Simulation summary

formula & space group & system & method & remark & result \\
\hline
Zr$_{2}$NiCu & P2$_{1}$/m & (001) slab, 11.9 Å film & vdW-DF-C09 & - & density of states within about 0.2 eV of the Fermi level 1.020 states/eV per atom \\
Y$_{3}$Ru$_{2}$In & P4/mmm & (101) slab, 9.8 Å film & EV93 & - & density of states within about 0.2 eV of the Fermi level 0.605 states/eV per atom \\
BaAu2Sn2 & P4/nmm & - & r²SCAN & doubtful & density of states within about 0.2 eV of the Fermi level 0.466 states/eV per atom \\
Hf$_{4}$NbC$_{5}$ & I4/m & (100) slab, 10.8 Å film & r²SCAN & - & density of states within about 0.2 eV of the Fermi level 0.170 states/eV per atom \\
LaCoGe$_{2}$ & - & slab model of the (001) surface, about 8 Å thick, with Cu for the outermost Co & r²SCAN & - & density of states within about 0.2 eV of the Fermi level 0.487 states/eV per atom \\
HfTiCu & I4mm & (110) slab, 8.6 Å film & GGA-PBEsol & - & density of states within about 0.2 eV of the Fermi level 1.330 states/eV per atom \\
Pt$_{2}$CuGa & I4/mmm & - & HSE & - & density of states within about 0.2 eV of the Fermi level 0.197 states/eV per atom; mean Fermi velocity 12.28 10⁵ m/s \\
Zr$_{3}$Al$_{2}$ & P4$_{2}$/mnm & (100) slab, 7.6 Å film & DFT-LDA & - & density of states within about 0.2 eV of the Fermi level 1.311 states/eV per atom \\
LaNi2BiSb & P4/nmm & (100) surface, 4.5 Å film & MS-PBEl & - & density of states within about 0.2 eV of the Fermi level 0.644 states/eV per atom \\
La$_{2}$AuCu & Pmn2$_{1}$ & - & HSE12 & - & density of states within about 0.2 eV of the Fermi level 0.430 states/eV per atom \\
Ni$_{2}$Sn$_{3}$ & P6$_{3}$/mmc & - & r²SCAN & - & density of states within about 0.2 eV of the Fermi level 0.317 states/eV per atom \\
LaPt$_{4}$CuGa$_{2}$ & R-3m & (11-20) slab, 6.4 Å film & GGA-PBEsol & - & density of states within about 0.2 eV of the Fermi level 0.536 states/eV per atom \\
Zr$_{4}$N & Cmce & (110) slab, 5.6 Å film & MS-B86bl & - & density of states within about 0.2 eV of the Fermi level 1.058 states/eV per atom \\
Cu$_{2}$Al$_{5}$ & - & slab model of the (101) surface, about 8 Å thick & HSE & doubtful & density of states within about 0.2 eV of the Fermi level 0.315 states/eV per atom \\
CrAl$_{12}$ & - & slab model of the (001) surface, about 8 Å thick & rMS-RPBEl & doubtful & density of states within about 0.2 eV of the Fermi level 0.384 states/eV per atom \\
Mg$_{6}$AuZn & I4/mmm & - & mBEEF & - & density of states within about 0.2 eV of the Fermi level 0.338 states/eV per atom \\
YNb$_{2}$Ru$_{3}$ & P4/mmm & (110) slab, 8.9 Å film & HSE & - & density of states within about 0.2 eV of the Fermi level 0.537 states/eV per atom \\
HfZr$_{2}$N & R-3m & (11-20) slab, 6.4 Å film & DFT-LDA & - & density of states within about 0.2 eV of the Fermi level 1.205 states/eV per atom \\
SrMgAg2Zn2 & P-3m1 & (10-10) surface, 11.7 Å film & GGA-PBEsol & doubtful & density of states within about 0.2 eV of the Fermi level 0.442 states/eV per atom \\
InSbTe$_{4}$ & C2/m & (010) slab, 8.6 Å film & mBEEF & - & density of states within about 0.2 eV of the Fermi level 0.387 states/eV per atom \\
Co$_{3}$Ni & P6$_{3}$/mmc & (10-10) slab, 8.5 Å film & DFT-LDA & - & density of states within about 0.2 eV of the Fermi level 0.928 states/eV per atom; spin polarisation near the Fermi level -55.14 %; largest spin moment on one atom 1.766 μB \\
CeRuAsO & P4/nmm & (100) slab, 6.1 Å film & GGA-PBEsol & - & density of states within about 0.2 eV of the Fermi level 1.910 states/eV per atom; spin polarisation near the Fermi level 70.21 %; largest spin moment on one atom 0.489 μB \\
RhAs & - & slab model of the (100) surface, about 11 Å thick, with Zr for the outermost As & GGA-PBEsol & - & density of states within about 0.2 eV of the Fermi level 0.396 states/eV per atom \\
MgRu$_{2}$Al$_{3}$ & P4/mmm & - & HSE & - & density of states within about 0.2 eV of the Fermi level 0.181 states/eV per atom \\